Computed values

- rhombohedral KCd₄P₃ (R3̄m, #166), neutral missing P atom (4-fold site), in-plane strain: -3% biaxial, plane: (0001), cell size: 32 atoms, μi = μi(pure element): PET-OMat-S+D3(BJ) (machine-learned potential) formation energy 1.0 eV